Computed values

We ran r2SCAN+rVV10 on monoclinic Na3GdBr6 in P21/c (remark: the crystal is unstable) and found that its upper limit of the electrochemical stability window vs. Na is 3.54 V, its cathodic limit vs. Na is 1.46 V and its width of the electrochemical stability window vs. Na is 2.08 V.